Within HSE06 on r2SCAN geometries, a Ga atom (neighbours O at 1.79, 1.83, 1.89 and 1.89 Å; nearest metal Ga at 3.00 Å; 4.53 Å from the defect) at an O vacancy with one H 2.2 Å away (charge 0; as H on metal; the missing O was bonded to 2 Ga and 1 Zn; the metals nearest to the vacant site are Ga at 1.8 Å, Ga at 2.0 Å, Zn at 2.4 Å, Ga at 3.1 Å and Ga at 3.1 Å) in amorphous Ga-Zn oxide (Ga:Zn = 5:1) (remark: a learned potential made the glass; this form is never the stable one in HSE06) is found to have an integrated s spin density within the atom's PAW sphere of 0.003 electrons, a p-electron spin moment of the atom within its PAW sphere of 0.004 electrons and an atomic d spin population ρd within the PAW radius of 0.001 electrons.
Within DFT (r2SCAN), an In atom (neighbours O at 2.08, 2.13, 2.19 and 2.20 Å; nearest metal Ga at 3.05 Å; 1.87 Å from the defect) with the most spin in its sphere at an O vacancy holding one H (charge 0; as H on metal; the missing O was bonded to 2 In and 1 Zn; nearest metals In at 1.9 Å, Zn at 2.0 Å, In at 2.5 Å, Ga at 3.3 Å and In at 3.5 Å) in In-Ga-Zn oxide (amorphous, 3:1:1 metal atomic ratio) (remark: a learned potential made the glass; it may ionize in a larger cell; this form is never the stable one in HSE06) is found to have an integrated s spin density within the atom's PAW sphere of 0.117 electrons, a p-electron spin moment of the atom within its PAW sphere of 0.094 electrons and an atomic d spin population ρd within the PAW radius of 0.003 electrons.
A Ga atom (neighbours O at 1.82, 1.84, 1.86 and 1.86 Å; nearest metal Ga at 2.97 Å; 4.01 Å from the defect) at an O vacancy holding one H (charge 0; as H on metal; the missing O was bonded to 3 Ga; nearest metals Ga at 1.9 Å, Ga at 2.1 Å, Ga at 2.1 Å, Ga at 3.1 Å and Ga at 3.6 Å) in Ga₂O₃ in the amorphous state was studied in DFT (r2SCAN) (remark: a learned potential made the glass; this form is never the stable one in HSE06), where its integrated s spin density within the atom's PAW sphere equals 0.009 electrons, its p-electron spin moment of the atom within its PAW sphere equals 0.007 electrons and its atomic d spin population ρd within the PAW radius equals 0.001 electrons.
Within LAK on r2SCAN geometries, a Ga atom (neighbours O at 1.85, 1.86, 1.89 and 1.91 Å; nearest metal Ga at 3.07 Å; 6.69 Å from the defect) at an O vacancy holding one H (charge 0; as H on metal; the missing O was bonded to 1 In and 2 Ga; nearest metals Ga at 1.7 Å, Ga at 1.9 Å, Ga at 3.0 Å, Ga at 3.2 Å and In at 3.3 Å) in amorphous oxide of In and Ga in the atomic ratio 1:2 (remark: a learned potential made the glass; it may ionize in a larger cell; this form is never the stable one in HSE06) is found to have an integrated s spin density within the atom's PAW sphere of 0.008 electrons, a p-electron spin moment of the atom within its PAW sphere of 0.005 electrons and an atomic d spin population ρd within the PAW radius of 0.001 electrons.
Within LAK on r2SCAN geometries, a Zn atom (neighbours O at 1.90, 1.95, 1.97 and 2.16 Å; nearest metal Ga at 2.71 Å; 4.21 Å from the defect) at an O vacancy holding one H (charge 0; as H on metal; the missing O was bonded to 3 Ga and 1 Zn; nearest metals Ga at 1.7 Å, Ga at 1.9 Å, Ga at 2.5 Å, Zn at 2.7 Å and Ga at 3.6 Å) in In-Ga-Zn oxide (amorphous, 1:4:1 metal atomic ratio) (remark: a learned potential made the glass; it may ionize in a larger cell; this form is never the stable one in HSE06) is found to have an integrated s spin density within the atom's PAW sphere of 0.002 electrons, a p-electron spin moment of the atom within its PAW sphere of 0.005 electrons and an atomic d spin population ρd within the PAW radius of 0.012 electrons.
An H atom (neighbours Zn at 1.64 Å (which has 3 O), Ga at 1.66 Å (4 O), In at 2.23 Å (4 O); nearest O at 2.33 and 2.48 Å) at an O vacancy with one H 3.6 Å away (charge 0; as H on metal; the missing O was bonded to 1 In, 1 Ga and 1 Zn; the metals nearest to the vacant site are In at 1.9 Å, In at 2.0 Å, In at 2.1 Å, In at 3.3 Å and In at 3.8 Å) in In-Ga-Zn oxide (amorphous, 2:1:2 metal atomic ratio) was studied in HSE06 on r2SCAN geometries (remark: a learned potential made the glass; this form is never the stable one in HSE06), where its integrated s spin density within the atom's PAW sphere equals 0.004 electrons.
A Ga atom (neighbours O at 1.89, 1.91, 1.95, 1.98 and 1.99 Å; nearest metal Zn at 2.76 Å; 4.26 Å from the defect) at an O vacancy holding one H (charge 0; as H on metal; the missing O was bonded to 1 Ga and 3 Zn; nearest metals Ga at 2.0 Å, Zn at 2.0 Å, Zn at 2.3 Å, Zn at 2.4 Å and Ga at 3.6 Å) in amorphous oxide of Ga and Zn in the atomic ratio 1:2 was studied in DFT (r2SCAN) (remark: a learned potential made the glass; this form is never the stable one in HSE06), where its integrated s spin density within the atom's PAW sphere equals 0.002 electrons, its p-electron spin moment of the atom within its PAW sphere equals 0.001 electrons and its atomic d spin population ρd within the PAW radius equals 0.001 electrons.
An O atom (neighbours Zn at 1.89 Å (which has 3 O), Zn at 1.89 Å (4 O), In at 2.11 Å (4 O); 4.36 Å from the defect) at an O vacancy holding one H (charge 0; as H on metal; the missing O was bonded to 3 In; nearest metals In at 2.2 Å, In at 2.3 Å, In at 2.4 Å, Zn at 3.2 Å and In at 3.7 Å) in underdense amorphous InGaZnO₄ of density 4.75 g/cm³ was studied in LAK on r2SCAN geometries (remark: a learned potential made the glass; it may ionize in a larger cell; this form is never the stable one in HSE06), where its integrated s spin density within the atom's PAW sphere equals 0.004 electrons and its p-electron spin moment of the atom within its PAW sphere equals 0.036 electrons.
Within HSE06 on r2SCAN geometries, a Zn atom (neighbours O at 1.88, 1.90 and 2.05 Å; nearest metal In at 2.90 Å; 1.92 Å from the defect) at an O vacancy with one H 3.5 Å away (charge 0; as H on metal; the missing O was bonded to 2 In, 1 Ga and 1 Zn; the metals nearest to the vacant site are Zn at 1.9 Å, In at 1.9 Å, Zn at 2.7 Å, In at 2.7 Å and In at 3.5 Å) in In-Ga-Zn oxide (amorphous, 4:1:1 metal atomic ratio) (remark: a learned potential made the glass; it may ionize in a larger cell; this form is never the stable one in HSE06) is found to have an integrated s spin density within the atom's PAW sphere of 0.049 electrons, a p-electron spin moment of the atom within its PAW sphere of 0.051 electrons and an atomic d spin population ρd within the PAW radius of 0.008 electrons.